interstitial H in non-crystalline Ga-Zn oxide of metal ratio Ga:Zn = 1:2, structure 3, 156 atoms per cell, EF = EC, μ = ½E(H₂) by DFT (r2SCAN) (remark: a learned potential made the glass; not checked against measurements) -> formation energy E^f[X^q] of the lowest-energy site, q = +1 -1.00 eV, formation energy of the charge -1 defect at its most stable site, with only hydrides counted in the -1 state 0.38 eV
amorphous Ga₂O₃ containing an H_i defect, structure 7, 180 atoms per cell, EF = EC, μ = ½E(H₂) by hybrid DFT (HSE06) (remark: a learned potential made the glass; not checked against measurements; includes a lasting rearrangement of the glass) -> E_form at the most stable site (OH beside 2 trapped e⁻, q = -1) -0.52 eV
interstitial H in non-crystalline In-Zn oxide of metal ratio In:Zn = 1:3, structure 3, 153 atoms per cell, EF = EC, μ = ½E(H₂) by HISS (remark: a learned potential made the glass; not checked against measurements) -> formation energy E^f[X^q] of the lowest-energy site, q = +1 -1.41 eV, formation energy of the charge -1 defect at its most stable site, with only hydrides counted in the -1 state 0.62 eV, E_form at the most stable site (OH beside 2 trapped e⁻, q = -1) 0.84 eV
interstitial H in non-crystalline Ga-Zn oxide of metal ratio Ga:Zn = 1:1, structure 6, 162 atoms per cell, EF = EC, μ = ½E(H₂) by DFT (r2SCAN) (remark: a learned potential made the glass; not checked against measurements; includes a lasting rearrangement of the glass) -> E_form at the most stable site (OH beside 2 trapped e⁻, q = -1) 0.43 eV
interstitial H in non-crystalline In-Ga oxide of metal ratio In:Ga = 1:2, structure 4, 180 atoms per cell, EF = EC, μ = ½E(H₂) by HISS (remark: a learned potential made the glass; not checked against measurements) -> formation energy E^f[X^q] of the lowest-energy site, q = +1 -0.82 eV, formation energy of the charge -1 defect at its most stable site, with only hydrides counted in the -1 state 0.01 eV
O-site vacancy in amorphous quaternary In–Ga–Zn–O, In:Ga:Zn = 4:1:1, structure 6, 174 atoms per cell, EF = EC, μ = ½E(O₂) by HSE06 (relaxed in HSE06) (remark: a learned potential made the glass; not checked against measurements) -> formation energy E^f[X^q] of the lowest-energy site, q = +2 1.74 eV, formation energy E^f[X^q] of the lowest-energy site, q = 0 2.13 eV
H_i defect in amorphous In-Ga-Zn oxide, cation ratio In:Ga:Zn = 3:1:1, structure 8, 168 atoms per cell, EF = EC, μ = ½E(H₂) by hybrid DFT (HSE06) (remark: a learned potential made the glass; not checked against measurements) -> formation energy E^f[X^q] of the lowest-energy site, q = +1 -1.56 eV, formation energy of the charge -1 defect at its most stable site, with only hydrides counted in the -1 state 1.12 eV
O-site vacancy in amorphous quaternary In–Ga–Zn–O, In:Ga:Zn = 5:1:3, structure 4, 168 atoms per cell, EF = EC, μ = ½E(O₂) by DFT (r2SCAN) (remark: a learned potential made the glass; not checked against measurements; corrected for the glass's own relaxation) -> formation energy E^f[X^q] of the lowest-energy site, q = +2 1.42 eV
O-site vacancy in amorphous quaternary In–Ga–Zn–O, In:Ga:Zn = 10:1:1, structure 6, 177 atoms per cell, EF = EC, μ = ½E(O₂) by HISS (remark: a learned potential made the glass; not checked against measurements; corrected for the glass's own relaxation) -> formation energy E^f[X^q] of the lowest-energy site, q = +2 1.86 eV, formation energy E^f[X^q] of the lowest-energy site, q = 0 2.32 eV
H_i defect in amorphous In-Ga-Zn oxide, cation ratio In:Ga:Zn = 1:1:4, structure 4, 156 atoms per cell, EF = EC, μ = ½E(H₂) by HISS (remark: a learned potential made the glass; not checked against measurements) -> formation energy E^f[X^q] of the lowest-energy site, q = +1 -0.67 eV, formation energy of the charge -1 defect at its most stable site, with only hydrides counted in the -1 state -0.29 eV
H_i defect in amorphous In-Ga-Zn oxide, cation ratio In:Ga:Zn = 2:1:3, structure 1, 162 atoms per cell, EF = EC, μ = ½E(H₂) by hybrid DFT (HSE06) (remark: a learned potential made the glass; not checked against measurements; includes a lasting rearrangement of the glass) -> E_form at the most stable site (OH beside 2 trapped e⁻, q = -1) 0.45 eV
O-site vacancy in amorphous quaternary In–Ga–Zn–O, In:Ga:Zn = 2:1:1, structure 8, 171 atoms per cell, EF = EC, μ = ½E(O₂) by HSE06 (relaxed in HSE06) (remark: a learned potential made the glass; not checked against measurements) -> formation energy E^f[X^q] of the lowest-energy site, q = +2 1.73 eV, formation energy E^f[X^q] of the lowest-energy site, q = 0 2.33 eV
interstitial H in non-crystalline Ga-Zn oxide of metal ratio Ga:Zn = 1:5, structure 2, 150 atoms per cell, EF = EC, μ = ½E(H₂) by DFT (r2SCAN) (remark: a learned potential made the glass; not checked against measurements; the trap may ionise in a larger cell) -> E_form at the most stable site (OH beside 2 trapped e⁻, q = -1) 0.15 eV
O-site vacancy in amorphous quaternary In–Ga–Zn–O, In:Ga:Zn = 1:3:6, structure 1, 154 atoms per cell, EF = EC, μ = ½E(O₂) by HISS (remark: a learned potential made the glass; not checked against measurements) -> formation energy E^f[X^q] of the lowest-energy site, q = +2 3.49 eV, formation energy E^f[X^q] of the lowest-energy site, q = 0 2.85 eV
hydrogen interstitial (H_i) in low-density amorphous InGaZnO₄, density 5.53 g/cc, structure 5, 168 atoms per cell, EF = EC, μ = ½E(H₂) by DFT (r2SCAN) (remark: a learned potential made the glass; not checked against measurements) -> formation energy E^f[X^q] of the lowest-energy site, q = +1 -1.39 eV, formation energy of the charge -1 defect at its most stable site, with only hydrides counted in the -1 state 0.25 eV
H_i defect in amorphous In-Ga-Zn oxide, cation ratio In:Ga:Zn = 5:1:6, structure 4, 162 atoms per cell, EF = EC, μ = ½E(H₂) by DFT (r2SCAN) (remark: a learned potential made the glass; not checked against measurements) -> formation energy E^f[X^q] of the lowest-energy site, q = +1 -1.15 eV, formation energy of the charge -1 defect at its most stable site, with only hydrides counted in the -1 state 1.05 eV, E_form at the most stable site (OH beside 2 trapped e⁻, q = -1) 0.66 eV